DFT results

Task: estimate the r²SCAN+rVV10 result for an SnS-type monolayer of SnSe (at -4% biaxial strain, relaxed from a polar start) (remark: not checked against measurements).
Answer: normal component of the 2D stress tensor along armchair (tension-positive convention) -1.37 N/m and σ_zigzag (2D, tension positive) -2.29 N/m

Task: estimate the RPBE result for a Si dangling bond (backed by two Si and one O) near the interface of HfO2/SiO2 on Si(001) (0.5 Å into the Si from interface 4, the lower (001) face of Si against SiO2, total charge 0, reaction: Si-H + H′2 → Si-H′ + HH′) (remark: one path at one site in one model; the reactants have a lower arrangement; the same calculation in HSE06 missed its lab check).
Answer: initial-state energy relative to the isolated neutral passivated site and gas-phase H2 0.81 eV

Q: What does r²SCAN give for substitutional copper (Cu_Ga) with additional hydrogen near the a-Al2O3/a-InGaZnO4 heterointerface (1.9 Å into the a-InGaZnO4 from interface 1) (remark: one site in one model; a metastable level in HSE06; the glass itself may hold the carrier; the same calculation in HSE06 missed its lab check)?
A: The (+1/0) charge transition level above the VBM of amorphous InGaZnO4 is 0.40 eV.

Q: What does LAK on r²SCAN geometries give for a Zn atom (bonded to 4 O; to 5 O without the defect; 2.29 Å from the defect) at an O vacancy holding one H (charge +1; as H on metal; the missing O was bonded to 1 In, 1 Ga and 2 Zn; nearest metals Zn at 2.1 Å, Ga at 2.1 Å, In at 2.1 Å, Zn at 2.3 Å and Zn at 3.3 Å) in amorphous InGaZnO4 (remark: such values missed their lab check; a learned potential made the glass)?
A: The ⁶⁷Zn quadrupolar coupling constant C_Q is 30.4 MHz.